Li2CaLa2Ta2SiO12 (I4_1/acd) by r2SCAN meta-GGA -> crystal density 6.04 g/cc, E_hull (compound itself excluded from the hull) 43 meV atom⁻¹, cohesive energy of the solid 6.63 eV/atom
brannerite-type zinc metavanadate, (2 0 1) slab by r2SCAN meta-GGA -> surface energy σ 0.51 J m-2
CuBeGePN4 (I-4) by r2SCAN meta-GGA -> G-modulus 128 GPa, tensile modulus 321 GPa
Be8Se9 (C2) by r²SCAN+rVV10 -> formation enthalpy -0.83 eV/atom
Ge2P2Se6 (R-3) by HSE06+D3 -> computed VBM–CBM gap 1.53 eV
Mg3FeO4 (Pm-3m) by r²SCAN+U -> computed E_g (direct) 2.86 eV
LiMgAlSi3As6 (Cc) by r2SCAN meta-GGA -> mean atomic volume 22.3 Å3/atom
ScAuGe (P6_3mc), (10-11) slab by r2SCAN meta-GGA -> surface energy σ 1.37 J m-2
CsTh2Sb3 (P-3m1) by r2SCAN meta-GGA -> net spin moment 0.00 μB/atom
GaAlO3 (R-3), ion: Cu, by: interstitial, directions: 1 by HSE06 (on a learned potential's structures, which DFT didn't relax again where its forces were small, with any size correction from that potential's own relaxations, and in HSE06's lattice) -> HSE06-calculated migration energy E_m of Cu_i along the easiest route 1.25 eV
Li2BaBi4O12 (C2/m) by r²SCAN+rVV10 -> G-modulus 36 GPa, tensile modulus 93 GPa
TiSi2 (I41/amd), (105) surface by r2SCAN meta-GGA -> work function Φ 4.62 eV [measured: TiSi2 (Fddd): work function 4 eV (approximate mid-value of reported values)]
AgPd7O12 (P2/m), (1 0 0) slab by RPBE -> energy of adsorption of OH (GGA-RPBE) 0.98 eV, energy of adsorption of OOH (GGA-RPBE) 4.02 eV, ΔE_OH* − ΔE_OOH* calculated with RPBE -3.03 eV
YCu3S3 (R-3) by r2SCAN meta-GGA -> net spin moment 0.00 μB/atom
Ba2Ru2Cu4As5 (I4/mmm) by r2SCAN meta-GGA -> net spin moment 0.00 μB/atom
Ti8Ir4PtAu3Zn2 (Cmmm) by r2SCAN meta-GGA (remark: the magnetic order is undecided) -> net spin moment 0.05 μB/atom
Ni3Pt2In2Ga8 (R-3m), (0001) slab, spin polarisation off by r2SCAN meta-GGA -> surface energy σ 0.65 J m-2
Hf4Ir2Pd2Sn2SbAs (C2) by r2SCAN meta-GGA -> bulk modulus 150 GPa
HfTiTe (P4/nmm) by optB86b-vdW -> net spin moment 0.00 μB/atom
Cs2(SH)(SeH) (P4/m) by r²SCAN+rVV10 -> net spin moment 0.00 μB/atom
iron vanadate-II, (0 0 1) slab by r²SCAN+U -> surface energy σ 0.76 J m-2
PdAu2O4 (Fddd), (1 1 3) slab by r2SCAN meta-GGA -> surface energy σ 0.76 J m-2
chalcopyrite lithium indium telluride by HSE06 hybrid DFT -> computed E_g (direct) 2.32 eV, computed E_gap with SO coupling 2.02 eV [measured: band gap 1.46 eV (chalcopyrite), band gap 1.5 eV (tetragonal, direct)]
GaClF2 (P4212) by HSE06+D3 -> computed VBM–CBM gap 3.80 eV
RhBi4 (Fddd) by r²SCAN+rVV10 -> mean atomic volume 31.0 Å3/atom
Li3AlAs2 (Cmce) by r2SCAN meta-GGA -> formation enthalpy -0.83 eV/atom
KMn5Ge3 (P4/nmm) by r2SCAN meta-GGA -> mean atomic volume 18.9 Å3/atom
K2InCr2HfSe8 (C2/m) by r2SCAN meta-GGA -> maximum local magnetic moment 2.91 Bohr magnetons, magnetization 0.00 T, magnitude of the spin polarization at the Fermi level 0.00 %, E(lowest non-FM order) − E(FM) -5 meV per magnetic atom
ThGeO4 (I41/amd), (100) surface by r2SCAN meta-GGA -> ionization energy 7.29 eV
Cs2BiS2 (Pc) by HSE06 hybrid DFT -> computed E_g (direct) 2.29 eV
BeGa23Nb5PO48 (Cm) by r2SCAN meta-GGA -> mean atomic volume 11.2 Å3/atom
MnHf3Se7 (C2/m) by r²SCAN+rVV10 -> G-modulus 27 GPa, tensile modulus 67 GPa